| Formula | Case | Theory | Remark | ¹⁷O quadrupolar coupling constant C_Q [MHz] |
|---|---|---|---|---|
| amorphous InGaZnO4 (cooled at 270 K/ps) | O atom (bonded to 2 Ga and 2 Zn; 3.09 Å from the defect) at an O vacancy holding one H (charge +1; as H on metal; the missing O was bonded to 2 In, 1 Ga and 1 Zn; nearest metals In at 2.0 Å, Zn at 2.2 Å, In at 2.8 Å, Ga at 3.3 Å and Ga at 3.5 Å) | HSE06 on r²SCAN geometries | such values missed their lab check; a learned potential made the glass; includes a lasting rearrangement of the glass | 3.38 |